First-principles data

DFT-r2SCAN gives Mg2Pd3Pt (Cmmm) (ε_biax = +0.75% in the (001) plane) a longest distance from Pd to its first shell of neighbours of 2.906 Å and a strain normal to the (001) plane of -1.161 %.
DFT-r2SCAN predicts that CoMnNi8Pd2 (P-1) has a longest distance from Pd to its first shell of neighbours of 2.617 Å.
DFT-r2SCAN predicts that MgPd3 (Pmmn) has a longest distance from Pd to its first shell of neighbours of 2.837 Å.
DFT-r2SCAN gives AlLuPd (Pnma) (under uniaxial strain of -1.5% in the [001] direction) a longest distance from Pd to its first shell of neighbours of 3.033 Å and a mean transverse strain of 0.573 %.
DFT-r2SCAN gives MoPd (Pmma) a longest distance from Pd to its first shell of neighbours of 2.826 Å.
DFT-r2SCAN predicts that PdInF6 (P-1) (-2.4% uniaxial strain along [100]) has a longest distance from Pd to its first shell of neighbours of 2.142 Å and a mean transverse strain of 0.571 %.
DFT-r2SCAN predicts that Ti3Pd2PtGe2Si (Amm2) (+3% uniaxial strain along [001]) has a longest distance from Pd to its first shell of neighbours of 2.528 Å and a mean transverse strain of -1.026 %.
DFT-PBEsol gives FeMn3Pd4 (P2/m) (ε_biax = +0.5% in the (001) plane) a longest distance from Pd to its first shell of neighbours of 2.921 Å and a strain normal to the (001) plane of -0.366 %.
DFT-r2SCAN gives NbPd6Cu (Amm2) a longest distance from Pd to its first shell of neighbours of 2.866 Å.
DFT-r2SCAN gives Pd5Zn3 (Cmmm) (ε_biax = -3% in the (010) plane) a longest distance from Pd to its first shell of neighbours of 2.966 Å and a strain normal to the (010) plane of 3.534 %.
r2SCAN+rVV10 gives Nb2PdTe6 (C2/m) (under uniaxial strain of -1.5% in the [010] direction) a longest distance from Pd to its first shell of neighbours of 2.644 Å and a mean transverse strain of 0.334 %.
DFT-r2SCAN predicts that Pd3S (Cmcm) has a longest distance from Pd to its first shell of neighbours of 2.395 Å.
DFT-r2SCAN predicts that Mg2Ag3PdAl4 (P1) (+1.6% uniaxial strain along [100]) has a longest distance from Pd to its first shell of neighbours of 3.071 Å and a mean transverse strain of -0.528 %.
DFT-r2SCAN gives SrCaPd2O6 (Amm2) (-1.6% uniaxial strain along [010]) a longest distance from Pd to its first shell of neighbours of 2.043 Å and a mean transverse strain of 0.386 %.